Calculated properties

According to RPBE//r2SCAN+rVV10, the reaction Hf(tfac)* + F* + Htfac(g) → Hf(tfac)2* + HF(g) (tfac = trifluoroacetylacetonate) at a top Hf atom (originally bonded to 6 F) on (100) surface of HfF4 (A = 1.52 nm² per surface cell) (remark: not checked against measurements; a state may be metastable) has a reaction energy of the ligand's uptake of 1.09 eV.
At the transition-state theory on HSE06-D3(BJ)//r2SCAN+rVV10 level, the etch step (*N)HfF3 + HF(g) + H2O(g) → *NH + HfF4(g) + H2O(g) (HF breaking the last Hf-N back bond, with H2O as the proton's relay; once the site has reacted with 2 HF; Hf in place of the reacting Si atom; the site also has a dative bond to *NH2) on β-Si3N4(0001) slab capped with 6.0 NH2/nm² and 6.0 NH/nm² (1.50 nm² slab model) (remark: r2SCAN+rVV10 missed its lab check on barriers; a higher saddle may lie on the way; the products lie above the transition state) shows a log10 of the rate constant of crossing the barrier in s⁻¹ (from the adsorbed state, 25 °C) of -7.2, a log10 of the rate constant of crossing the barrier in s⁻¹ (from the adsorbed state, 250 °C) of 1.1 and a log10 of the rate constant of crossing the barrier in s⁻¹ (from the adsorbed state, 600 °C) of 5.4.
At the optB88-vdW on rev-vdW-DF2 geometries level, an ordered monolayer of the thiol C10H5F17S (R-SH → RS* + H*, R = 1H,1H,2H,2H-perfluorodecyl, H* on a surface anion) on bare β-Ga2O3(010) (2.91 molecules per nm², 2 per cell) (remark: not checked against measurements; the uncoated surface has a lower, rebuilt form) shows a reaction energy per molecule (from the uncoated surface and the gas, negative if favourable) of -3.51 eV.
According to DFT-r2SCAN, vacancy-trapped chlorine in Ti (P63/mmc) (Cl coordinated by 5 Ti) has a Bader charge of Cl of -1.12 e and a Bader volume of Cl of 19.3 Å³.
At the r2SCAN-D4/SMD//B3LYP-D4 level, the aqueous cleavage of the Si-O bond of SiF3-OSn(OH)3 (a cluster model of a silicate of Sn) by H3PO4 (3 further explicit waters, etchant at 1 mol/L, associative path) (remark: this method missed its lab check; includes the metal's uptake of water; the metal may hold too few waters; forms with a further bridge, which can be much lower, were left out) shows a Gibbs energy of the third intermediate relative to the separated reactants (adduct, 25 °C) of -51.8 kJ/mol, a Gibbs energy of the fourth intermediate relative to the separated reactants (adduct, 25 °C) of -47.4 kJ/mol, a Gibbs energy of the fifth transition state relative to the separated reactants (Si-O breaks, 25 °C) of -23.3 kJ/mol and a Gibbs energy of the product complex relative to the separated reactants (25 °C) of -46.8 kJ/mol.
At the r2SCAN+rVV10 level, a Si atom (in H3NSi3; bonded to H and N, and to 2 Ta of the surface) of reacted trisilylamine (split into H3NSi3 (on Ta) and 6 × H (on Ta)) on adsorbate-free Ta(110) (adsorbate coverage of 0.81 per nm²) (remark: other products may be lower) shows a bond length Si-H of 1.49 Å, a bond length Si-N of 1.79 Å, a shortest bond length Si-Ta (to the surface) of 2.52 Å, a longest bond length Si-Ta (to the surface) of 2.93 Å and a height above the adsorbate-free surface's top heavy atom of 2.0 Å.
At the LAK on r2SCAN geometries level, SiGe (F-43m) with Cd on 3.12% of the Si sites (7.3×10²⁰ cm⁻³) (ordered alloy, periodic array of neutral dopants, at the undoped r2SCAN lattice, no spin-orbit coupling) (remark: not checked against measurements; its carriers are neither clearly free nor bound; the valence band edge is ill-defined) shows a shift on doping of the lowest level into which the valence band edge splits (minority spin) of -0.417 eV, a spectral weight of the lowest level into which the valence band edge splits (minority spin) of 43 %, a shift on doping of the second-lowest level into which the valence band edge splits (minority spin) of 0.523 eV and a spectral weight of the second-lowest level into which the valence band edge splits (minority spin) of 55 %.
At the DFT (LDA) level, Sr-Sn co-doped wurtzite GaN with 16.7% Sr and 16.7% Sn on the cation sites (zero stress, one Ga32Sr8Sn8N48 special quasirandom structure (SQS), single-domain) (remark: the same calculation in r2SCAN+rVV10 missed its lab check; the gap is narrow, which makes responses unsure; linear only in small strains; functionals disagree widely) shows a piezoelectric constant d33 of 5.1 pm/V and a piezoelectric constant d33,f of a clamped film (along c) of 2.73 pm/V.
At the G0W0@ωB97X-D3(BJ)//ωB97X-D3(BJ) level, gaseous NH2I (name: iodoamine) shows a binding energy of occupied level 1 (counted from the highest, with levels of like energy grouped) of 9.4 eV, a binding energy of occupied level 2 (counted from the highest, with levels of like energy grouped) of 10.1 eV, a binding energy of occupied level 3 (counted from the highest, with levels of like energy grouped) of 12.0 eV, a binding energy of occupied level 4 (counted from the highest, with levels of like energy grouped) of 14.2 eV and a binding energy of occupied level 5 (counted from the highest, with levels of like energy grouped) of 17.2 eV.
At the r2SCAN molecular dynamics level, a primary knock-on molybdenum atom in Mo1 S2 (2H stacking, CN = 6 (S), 150-atom cell, 0 K, cell parameters from r2SCAN+rVV10, launched about 3° from a bond line but away from the bonded atom, 42° off the nearest bond, 47° to c, miss distance 1.3 Å from the S atom 3.8 Å in front, one MD trajectory, 27.1 eV PKA) shows a kinetic energy of the struck atom (at 5.93 fs) of 24.68 eV, a kinetic energy of the struck atom (at 9.17 fs) of 21.71 eV, a kinetic energy of the struck atom (at 14.51 fs) of 16.39 eV, a kinetic energy of the struck atom (at 20.7 fs) of 12.22 eV, a kinetic energy of the struck atom (at 29.83 fs) of 9.10 eV and a kinetic energy of the struck atom (at 45.23 fs) of 5.67 eV.
At the r2SCAN-D4//ωB97X-D3(BJ) level, the reactant complex of the gas-phase silylation Hf(N(CH3)2)4 + SiH2Cl2 → Hf(N(CH3)2)3(SiHCl2) + HN(CH3)2 (S = 0) (remark: not checked against measurements) shows an enthalpy at 298 K relative to the separated reactants of -50.9 kJ/mol.
At the PW6B95-D3(BJ)//ωB97X-D3(BJ) level, gas-phase abstraction from MoF5 by SiCl3 to form MoF4 and SiCl3F (remark: the same calculation in ωB97M-V missed its lab check on transition metals' reaction enthalpies) shows a reaction enthalpy at 298 K of -248.7 kJ/mol.
According to ωB97X-D3(BJ), the product complex of the gas-phase reaction Hf(CH3)2Cp2 + Si(OH)3(Si(OH)3) → Hf(Si(OH)3)(CH3)Cp2 + Si(OH)3(CH3) (singlet; second reactant: a molecular model of an oxygen vacancy, which is an Si-Si bond; surface modeled: silica) has a Hf-C distance (bond that the reaction breaks) of 6.95 Å, a Hf-C Mayer bond order (bond that the reaction breaks) of 0.00, a Si-Si distance (bond that the reaction breaks) of 4.08 Å, a Si-Si Mayer bond order (bond that the reaction breaks) of 0.00, a Hf-Si distance (bond that the reaction forms) of 2.71 Å and a Hf-Si Mayer bond order (bond that the reaction forms) of 0.92.
At the r2SCAN on HSE06 geometries level, an aluminum–titanium defect pair (AlHf–TiHf) in Hf1 O2 (Pca21) (charge 0, spin 1/2, about C1 symmetry, nucleus: Hf with 7 O at 2.05 to 2.29 Å, 3.57 Å from the atom with the most spin) (remark: a lower, rearranged state exists; the electron may be partly the host's own; the isotropic part lacks core polarization) shows an isotropic ¹⁷⁷Hf hyperfine coupling a of -9.33 MHz and an axial ¹⁷⁷Hf hyperfine coupling b (A∥ = a + 2b) of 0.34 MHz.
At the ωB97M-V/C-PCM//B3LYP-D4 level, the hafnium silicate model compound SiF3-OHf(OH)3 undergoing Si–O cleavage by HF2⁻ in aqueous medium (3 extra explicit H2O, [etchant] = 1 M, associative pathway) (remark: this method missed its lab check; the change with temperature is unreliable; the metal has fewer neighbors than in many solids, so may react far more easily than its film; the metal may hold too few waters; forms with a further bridge, which can be much lower, were left out) shows a log10 of the Eyring rate per bond in s⁻¹ (80 °C, 1 mol/L of etchant) of 5.6.
According to HSE06 ΔSCF, an O atom (bonded to 3 Al at 1.75 to 2.02 Å; 2.8 Å from the defect's centre; 3.1 Å into the amorphous Al2O3 from the interface) at an O vacancy (charge 0; 2.0 Å into the amorphous Al2O3 from the interface) in a stack of non-crystalline Al2O3 layer over a non-crystalline InGaZnO4 underlayer (remark: atoms' shifts narrowly missed their lab check; one small model of the interface; includes a wider rearrangement of the stack; not converged with the cell's size) has a core-level O 1s binding-energy shift (relative to the mean line inside the amorphous Al2O3 without the defect) of 0.03 eV.